DFT results

Mo1 Se2, Mo-site Nb in a sheet, 25% Nb; WC; work function: 5.47 eV
Al3 Cu2 Ni1 (P-3m1); EAM (force field); elastic constant C11: 116.5 GPa; elastic constant C12: 51.76 GPa; elastic constant C13: 31.17 GPa; elastic constant C33: 136.9 GPa; elastic constant C44: 12.05 GPa
Ge3 N8 Si1 Sn2 (Pm); GGA-PBEsol; static dielectric constant: 12.8
Ge3SSeTe (P3m1), (11-20) surface, 7.9 Å film; GGA-PBEsol; surface energy: 0.27 J/m2
rhombohedral MoS$_{2}$, free-standing 2D crystal, 2 layers; MACE-MPA-0+D3(BJ) (machine-learned potential); cleavage energy: 0.62 J/m2
Ge3 N4 (I-43d); GGA-PBEsol; highest zone-centre vibration of the computed cell: 833.8 cm⁻¹
Hf4 Ni1 P1(1 0 1) surface (P4/mcc), 8.0 Å film; GGA-PBEsol; work function: 3.67 eV
Nb1 W1(0 1 0) surface (Cmmm), 9.1 Å film; r²SCAN (remark: doubtful: it includes the strain energy of another functional's geometry); surface energy: 2.78 J/m2
Mo3 S5 Ta1 Te3 (Pm), neutral S vacancy (site 4 of 5), 24-atom cell; LDA; density of states within about 0.4 eV of the Fermi level: 0.282 states/eV per atom
Sr4Bi3 (I-43d), neutral Bi vacancy, 28-atom cell, Bi-rich; PET-OMat-S (machine-learned potential); formation energy: 0.57 eV
InAlB2Sb4 (Cm), (010) surface, 6.1 Å film; GGA-PBEsol; ionization potential: 3.98 eV
rock-salt HfC (Fm-3m); GGA-PBEsol; lattice constant a: 4.618 Å [measured: a = 4.636 Å (fcc, 298 K)]
W3MoO12 (P4), neutral O vacancy (site 5 of 6), 32-atom cell, from the pure elements; GGA-PBE (remark: doubtful: it includes the strain energy of another functional's geometry); formation energy: 2.79 eV
δ′-NbN (P63/mmc); GGA-PBEsol; formation energy: -1.36 eV/atom [measured: NbN (phase not stated): formation enthalpy = -235.1 kJ/mol (298 K)]
OsO2 (P42/mnm); SCAN; density of states within about 0.4 eV of the Fermi level: 0.380 states/eV per atom
Ge1 N4 Si2 (I-42d); SevenNet-l3i5 (machine-learned potential); volume: 10.3 Å³/atom
Cl1 Hf2 P1 S2 (Pm); PBE+D3(BJ); lowest optical phonon at the zone centre (negative if imaginary): 61.97 cm⁻¹
BaSrZr2O6 (P4/mmm); GGA-PBEsol (remark: doubtful); formation energy: -3.36 eV/atom
Al1 As2 In1(11-20) surface (P3m1), 10.4 Å film; GGA-PBEsol; ionization potential: 5.18 eV
C4 Si1 Sn3 (P-43m); LDA; electron effective mass: 0.47 m_e
Co1 Rh1(11-20) surface (P-6m2), 4.0 Å film; RPBE; density of states within about 0.2 eV of the Fermi level: 1.323 states/eV per atom; spin polarisation near the Fermi level: -23.22 %; largest spin moment on one atom: 2.053 μB
Lu1 Sc7 Te1 (P-6); SevenNet-0 (machine-learned potential); volume: 25.0 Å³/atom
La1 N5 Y4(11-20) surface (R-3m), 3.5 Å film; HSE06+D3(BJ)-ATM; electron affinity: 1.52 eV
Cu1 H6 Na1 Zn2 (Fm-3m); PET-OMat-S (machine-learned potential); highest zone-centre vibration of the computed cell: 1542 cm⁻¹
Ce1 Fe2 Si2(1 0 1) surface (I4/mmm), 3.6 Å film; LDA (remark: doubtful); calculated band gap: 0.00 eV
Rb2SbCl6 (Fm-3m); optB88-vdW; density of states within about 0.2 eV of the Fermi level: 0.393 states/eV per atom
Ac3In (P63/mmc); r²SCAN; lattice constant a: 7.726 Å; lattice constant c: 5.959 Å
Cu1 Mg1 O2 (I4$_{1}$/amd); GGA-PBE; formation energy: -1.61 eV/atom
Ge1 Ni2 Si1(0 1 0) surface (P2$_{1}$/m), 6.8 Å film; GGA-PBE; density of states within about 0.2 eV of the Fermi level: 0.445 states/eV per atom
Hf3 O8 Zr1 (I-42m); GGA-PBEsol (remark: doubtful: it includes the strain energy of another functional's geometry); formation energy: -3.52 eV/atom
InAl2P3 (P3m1), Cd substituting for In, 1 in 4; GGA-PBEsol; lattice constant a: 3.937 Å; lattice constant c: 9.793 Å; mean distance from the doped site to its 4 nearest neighbours: 2.496 Å; change in volume per atom: -0.537 %
Fe1 Ni1 Si1 (Cmcm); r²SCAN (remark: not the ground state; doubtful: it includes the strain energy of another functional's geometry); energy of mixing from Fe2Si and Ni2Si in the I4/mmm structure: -2.094 meV/atom